r2SCAN+rVV10 with HSE06 band edges run on monolayer WSe2 on TiN(110) (remark: this method failed a lab check: a barrier's change between two contacts, against spectra) finished: n-type Schottky barrier height = 0.429 eV, p-type Schottky barrier height = 1.32 eV
r2SCAN+rVV10 with HSE06 band edges run on RuO₂(100) [P4₂/mnm]/ZnS(110) [F4̄3m] (remark: this method failed a lab check: a barrier's change between two metals on one substrate) finished: n-type Schottky barrier height = 2.22 eV, p-type Schottky barrier height = 1.19 eV
r2SCAN+rVV10 with HSE06 band edges run on PtCoO₂(011̄2) [R3̄m]/BiO₂(111̄) [C2/c] (remark: this method failed a lab check: a barrier's change between two metals on one substrate) finished: n-type Schottky barrier height = 0.195 eV, p-type Schottky barrier height = 2.11 eV
r2SCAN+rVV10 with HSE06 band edges run on P-6m2 ZrTe(10-10) on Fm-3m CaO(100) (remark: this method failed a lab check: a barrier's change between two metals on one substrate) finished: n-type Schottky barrier height = 4.27 eV, p-type Schottky barrier height = 1.04 eV
r2SCAN+rVV10 with HSE06 band edges run on HfB₂(112̄0) [P6/mmm]/4H SiC(112̄0) (remark: this method failed a lab check: a barrier's change between two metals on one substrate) finished: n-type Schottky barrier height = 0.780 eV, p-type Schottky barrier height = 2.36 eV
r2SCAN+rVV10 with HSE06 band edges run on TbHg(100) [Pm3̄m]/LiCl(100) [Fm3̄m] (remark: this method failed a lab check: a barrier's change between two metals on one substrate; 4f levels left out) finished: n-type Schottky barrier height = 2.28 eV, p-type Schottky barrier height = 5.61 eV
r2SCAN+rVV10 with HSE06 band edges run on Fm-3m Al(100) on Fm-3m CeO2(111) (remark: this method failed a lab check: a barrier's change between two metals on one substrate) finished: n-type Schottky barrier height = 0.703 eV, p-type Schottky barrier height = 2.77 eV [experiment: Al on CeO2: Schottky barrier for electrons = 0.62 eV (film, from 400-500 K data, MOS capacitor on p-Si, Schottky emission J-E)]
r2SCAN+rVV10 with HSE06 band edges run on HoAs(100) [Fm3̄m]/NaAlF₄(010) [Cmcm] (remark: this method failed a lab check: a barrier's change between two metals on one substrate; 4f levels left out) finished: n-type Schottky barrier height = 2.72 eV, p-type Schottky barrier height = 6.57 eV
r2SCAN+rVV10 with HSE06 band edges run on DyH₂(111) [Fm3̄m]/BeO(112̄0) [P6₃mc] (remark: this method failed a lab check: a barrier's change between two metals on one substrate; 4f levels left out) finished: n-type Schottky barrier height = 4.25 eV, p-type Schottky barrier height = 5.35 eV
r2SCAN+rVV10 with HSE06 band edges run on YB₁₂(110) [Fm3̄m]/MgS(100) [Fm3̄m], lattice match 2 (remark: this method failed a lab check: a barrier's change between two metals on one substrate) finished: n-type Schottky barrier height = 1.37 eV, p-type Schottky barrier height = 2.46 eV
r2SCAN+rVV10 with HSE06 band edges run on Ho(101̄0) [P6₃/mmc]/ZnS(100) [F4̄3m] (remark: this method failed a lab check: a barrier's change between two metals on one substrate; 4f levels left out) finished: n-type Schottky barrier height = 1.39 eV, p-type Schottky barrier height = 2.01 eV
r2SCAN+rVV10 with HSE06 band edges run on Ru(0001) [P6₃/mmc]/ZrO₂(101) [P4₂/nmc] (remark: this method failed a lab check: a barrier's change between two metals on one substrate) finished: n-type Schottky barrier height = 1.90 eV, p-type Schottky barrier height = 3.79 eV
r2SCAN with HSE06 band edges run on Hf₃Si₂/BP(001) (remark: this method failed a lab check: a barrier's change between two contacts on one III–V crystal; this method failed a lab check: a barrier's change between two nitrides or other such compounds on Si or Ge) finished: n-type Schottky barrier height = 0.891 eV, p-type Schottky barrier height = 1.06 eV
r2SCAN with HSE06 band edges run on HfSi2 on BeTe(110) (remark: this method failed a lab check: a barrier's change between two contacts on one III–V crystal; this method failed a lab check: a barrier's change between two nitrides or other such compounds on Si or Ge) finished: n-type Schottky barrier height = 1.67 eV, p-type Schottky barrier height = 0.734 eV
r2SCAN with HSE06 band edges run on TiGe2 on BP(001) (remark: this method failed a lab check: a barrier's change between two contacts on one III–V crystal; this method failed a lab check: a barrier's change between two nitrides or other such compounds on Si or Ge) finished: n-type Schottky barrier height = 1.00 eV, p-type Schottky barrier height = 0.947 eV
r2SCAN+rVV10 with HSE06 band edges run on NbGa₃(001) [I4/mmm]/ZnS(100) [F4̄3m] (remark: this method failed a lab check: a barrier's change between two metals on one substrate) finished: n-type Schottky barrier height = 1.35 eV, p-type Schottky barrier height = 2.06 eV